Simulation summary

Compound; Symmetry; System; Functional; Remark; Result
zircon scandium vanadate; -; -; r2SCAN; -; net magnetization 0.00 μB per atom
CuF₇Ir; C2/m, no. 12; -; r2SCAN; -; average volume per atom 15.8 A^3/atom
Na₂S₃Zr; C2/m, no. 12; -; r2SCAN+D3; -; net magnetization 0.00 μB per atom
Li₃Mn₃Ni₂O₈; C2/m, no. 12; -; r2SCAN+rVV10; -; heat of formation -1.92 eV per atom
Tb3TiBi5; Imm2; -; r2SCAN+rVV10; "4f moments left out; the magnetic order is undecided"; net magnetization 0.19 μB per atom
Al₂Au₄MgSc₂; Amm2, no. 38; non-spin-polarized; r2SCAN; -; "G 30 GPa; modulus of elasticity in tension 83 GPa"
CaMgP₂Se₆; R3, no. 146; -; r2SCAN+rVV10; -; "crystallographic density Dx 3.92 g cm⁻³; formation energy ΔEcp relative to the most competing phases 28 meV per atom; cohesion energy 3.60 eV per atom"
CsFeTe₂; C2/m, no. 12; -; r2SCAN+rVV10; -; calculated bandgap energy 0.77 eV
Ag₂CsI₃; Cmcm, no. 63; -; HSE06; -; calculated minimum vertical gap between the valence and conduction bands 3.31 eV
LaSi₄Y; I4̄m2, no. 119; -; r2SCAN; -; net magnetization 0.00 μB per atom
P₂S₄Se₂Sn; P1, no. 1; -; HSE06; -; calculated minimum vertical gap between the valence and conduction bands 1.85 eV
D022 MoNi₃; -; -; r2SCAN; -; net magnetization 0.00 μB per atom
ZrTa2B7; C2/m; -; r2SCAN; -; net magnetization 0.00 μB per atom
Au₂Br₂F₄Sn; Fmmm, no. 69; -; HSE06; -; calculated minimum vertical gap between the valence and conduction bands 0.30 eV
LaO₆Sr₂Ta; I4/m, no. 87; -; r2SCAN; -; net magnetization 0.00 μB per atom
Ni₂SmZn; Pmma, no. 51; -; PBE; -; "G 40.5 GPa; modulus of elasticity in tension 105 GPa"
AlBi₂I₅; C2/m, no. 12; -; r2SCAN+D4; -; heat of formation -0.52 eV per atom
Ac₃As₅Hf; P6₃/mcm, no. 193; -; r2SCAN; -; net magnetization 0.00 μB per atom
Cl₃I₃Ti₂; P6̄2m, no. 189; -; r2SCAN+U; -; calculated bandgap energy 1.55 eV
Cd₃K₂RbSb₃; R32, no. 155; -; HSEsol; -; calculated bandgap energy 0.60 eV
VFeB2; Amm2; -; r2SCAN; -; average volume per atom 8.6 A^3/atom
CGe₂Mn₂Th₂; P4₂/nmc, no. 137; -; r2SCAN; -; "crystallographic density Dx 8.51 g cm⁻³; formation energy ΔEcp relative to the most competing phases 214 meV per atom; cohesion energy 5.22 eV per atom; DOS at the Fermi level 0.58 per eV per atom"
praseodymium arsenide (PrAs); P4/mmm, no. 123; -; r2SCAN+rVV10; 4f moments left out; net magnetization 0.00 μB per atom
Nb3Ir; Pm-3n; -; PBE; -; "G 103 GPa; modulus of elasticity in tension 268 GPa"